Ti2Mo2SSe7 in P3m1 | r2SCAN+D3(BJ) | lattice constant a: 3.367 Å | lattice constant c: 25.51 Å | density: 5.784 g/cm³ | mean distance to the nearest neighbour: 2.522 Å
SnSi3Te8 in C2 | PBEsol | electron effective mass: 0.31 m_e
YAuSnS3 in Cmcm | PBEsol | formation energy: -1.04 eV/atom
Ta2TiSiC4 in P3m1, P3m1 ordering, 20% unlike pairs | MACE-MPA-0 (machine-learned potential) | energy relative to the P3m1 order with 40% unlike pairs: 20.11 meV/atom
Sn2ZnS2Se in Cmc21 | GLLB-SC | calculated band gap: 1.84 eV
NiSi in Pmmn | OFR2 | density of states within about 0.2 eV of the Fermi level: 0.272 states/eV per atom | mean Fermi velocity: 5.871 10⁵ m/s
MnIn2 in P4/mmm | optPBE-vdW | longitudinal speed of sound in a polycrystal: 3.823 km/s | transverse speed of sound in a polycrystal: 2.230 km/s | elastic Debye temperature: 263.6 K
Cl in Cmce | PBEsol+D3(BJ) | hole mass (harmonic mean over directions): 2.617 m_e
UPTe in I4/mmm | HSE06 (remark: doubtful: it includes the strain energy of another functional's geometry) | formation energy: -1.06 eV/atom
Nb2Pt3 in P3m1, pressure: 12 GPa | r2SCAN | calculated band gap: 0.00 eV
γ-MgH2 in Pbcn, -1.6% uniaxial deformation along [010] | HSE06 | calculated smallest direct gap: 4.726 eV | hole mass (harmonic mean over directions): 1.016 m_e | energy relative to the unstrained cell: 0.678 meV/atom | uniaxial stress, positive in tension: -1.270 GPa
Ti5Ni3Pd3Al in Imm2 | r2SCAN | lattice constant a: 4.149 Å | lattice constant b: 12.20 Å | lattice constant c: 6.751 Å | density: 7.400 g/cm³ | mean distance to the nearest neighbour: 2.580 Å | shortest distance from Al to its first shell of neighbours: 2.527 Å